First-principles data

an H-occupied O vacancy in amorphous In-Si oxide with In:Si = 14:1 (averaged across sites) was studied in DD-PBE0 (remark: a learned potential made the glass; not checked against measurements), where its reaction energy per H of filling the vacancy from H2 gas (negative if favourable) (charge +2 when empty and +1 when filled, Fermi level at the conduction band minimum) equals -0.17 eV.

hydrogen-occupied oxygen vacancy (one H) in a-In-Ga-Sn-O, metal atomic ratio In:Ga:Sn = 4:1:1 (averaged across sites) was studied in DD-PBE0 (remark: a learned potential made the glass; not checked against measurements), where its reaction energy per H of filling the vacancy from H2 gas (negative if favourable) (charge 0 when empty and +1 when filled, Fermi level at the conduction band minimum) equals -0.25 eV and its reaction energy per H of filling the vacancy from H2 gas (negative if favourable) (charge +2 when empty and +1 when filled, Fermi level at the conduction band minimum) equals -0.50 eV.